Calculated properties

We ran r2SCAN on ZrTa3Si2 (space group Fmm2) and found that its Si–Si nearest-neighbor distance is 2.56 angstrom, its dNN(Ta–Si) is 2.65 angstrom and its dNN(Zr–Si) is 2.70 angstrom.
When K3DyBi2Se6 (space group C2/m) is calculated with r²SCAN+rVV10, the dNN(Dy–Se) is 2.88 angstrom, the dNN(Bi–Se) is 2.95 angstrom and the dNN(K–Se) is 3.26 angstrom.
When triclinic C₂₂H₂₈Br₂N₄O₂PtS₂ (space group No. 2) is calculated with r²SCAN+rVV10, the dNN(N–H) is 1.02 angstrom, the dNN(H–C) is 1.08 angstrom, the dNN(C–O) is 1.23 angstrom, the dNN(N–C) is 1.32 angstrom, the C–C nearest-neighbor distance is 1.39 angstrom and the dNN(C–S) is 1.70 angstrom.
We ran r²SCAN+rVV10 on monoclinic C₁₄H₁₅NO₂S₂ (space group No. 4) and found that its dNN(C–H) is 1.08 angstrom, its C–C nearest-neighbor distance is 1.39 angstrom, its dNN(O–S) is 1.45 angstrom and its dNN(N–S) is 1.55 angstrom.
We ran r2SCAN on tetragonal Ni-Ir-Pt compound Ni₉IrPt₂ (space group No. 123) and found that its dNN(Ni–Ir) is 2.53 angstrom, its Ni–Ni nearest-neighbor distance is 2.53 angstrom and its dNN(Ni–Pt) is 2.55 angstrom.
When tetragonal titanium ruthenium germanide Ti₂RuGe₂ (space group No. 127) is calculated with r2SCAN, the dNN(Ru–Ge) is 2.45 angstrom and the dNN(Ti–Ge) is 2.59 angstrom.
When orthorhombic Nb-Al compound NbAl₂ (space group No. 63) is calculated with r2SCAN, the Al–Al nearest-neighbor distance is 2.71 angstrom and the dNN(Nb–Al) is 2.71 angstrom.
We ran r2SCAN on triclinic Rb₄PoO₄ (space group No. 2) and found that its dNN(Po–O) is 2.02 angstrom and its dNN(Rb–O) is 2.79 angstrom.
We ran r²SCAN+rVV10 on triclinic C₂₂H₂₄N₂O₁₈ (space group No. 2) and found that its dNN(H–O) is 0.98 angstrom, its dNN(H–N) is 1.03 angstrom, its dNN(C–H) is 1.08 angstrom, its dNN(C–O) is 1.22 angstrom and its C–C nearest-neighbor distance is 1.39 angstrom.
When orthorhombic V-Fe-Pt compound V₆FePt (space group No. 38) is calculated with r2SCAN, the dNN(V–Fe) is 2.51 angstrom, the V–V nearest-neighbor distance is 2.52 angstrom and the dNN(V–Pt) is 2.60 angstrom.
We ran r²SCAN+rVV10 on Sb4As3Se (space group Pm) and found that its dNN(Sb–As) is 2.70 angstrom and its dNN(Sb–Se) is 2.75 angstrom.
When tetragonal strontium lanthanum copper oxide SrLa₂Cu₂O₆ (space group No. 139) is calculated with r2SCAN, the dNN(Cu–O) is 1.92 angstrom, the dNN(La–O) is 2.32 angstrom and the dNN(Sr–O) is 2.60 angstrom.
We ran r2SCAN on monoclinic rhodium bismuth phosphide RhBiP (space group No. 14) and found that its dNN(Rh–P) is 2.34 angstrom and its dNN(Bi–P) is 2.67 angstrom.
When triclinic cesium silver technetium bromide CsAg₂TcBr₈ (space group No. 2) is calculated with r²SCAN+rVV10, the dNN(Tc–Br) is 2.51 angstrom, the dNN(Ag–Br) is 2.63 angstrom and the dNN(Cs–Br) is 3.65 angstrom.
We ran r2SCAN on TiV2Re3 (space group P4/mmm) and found that its dNN(V–Re) is 2.61 angstrom and its dNN(Ti–Re) is 2.68 angstrom.
We ran r2SCAN on tetragonal Ba-Sr-Ca compound Ba₃SrCa₄ (space group No. 139) and found that its dNN(Ba–Ca) is 4.16 angstrom and its dNN(Sr–Ca) is 4.16 angstrom.
When orthorhombic sodium mercury plutonium oxide Na₂HgPuO₆ (space group No. 58) is calculated with r2SCAN, the dNN(Pu–O) is 1.86 angstrom, the dNN(Hg–O) is 1.95 angstrom and the dNN(Na–O) is 2.34 angstrom.
When monoclinic Sb₂O₃ (space group No. 12) is calculated with r²SCAN+rVV10, the dNN(Sb–O) is 1.93 angstrom.
We ran r²SCAN+rVV10 on EuRe2O8 (space group P-3m1) and found that its dNN(Re–O) is 1.71 angstrom and its dNN(Eu–O) is 2.41 angstrom.
We ran r2SCAN on tetragonal calcium zinc fluoride CaZnF₄ (space group No. 141) and found that its dNN(Zn–F) is 1.89 angstrom and its dNN(Ca–F) is 2.28 angstrom.
We ran r²SCAN+U on PuO(OH) (space group P21/m) and found that its dNN(O–H) is 0.96 angstrom and its dNN(Pu–O) is 2.36 angstrom.
We ran r2SCAN on tetragonal Cu-Au-Ga compound Cu₄Au₅Ga (space group No. 123) and found that its dNN(Cu–Au) is 2.66 angstrom and its dNN(Au–Ga) is 2.76 angstrom.
When cubic nickel cobalt telluride NiCo₂Te₄ (space group No. 227) is calculated with r2SCAN, the dNN(Ni–Te) is 2.44 angstrom and the dNN(Co–Te) is 2.55 angstrom.
We ran r²SCAN+rVV10 on C15H11ClO2 (space group P-1) and found that its dNN(C–H) is 1.08 angstrom, its dNN(C–O) is 1.23 angstrom, its C–C nearest-neighbor distance is 1.38 angstrom and its dNN(C–Cl) is 1.74 angstrom.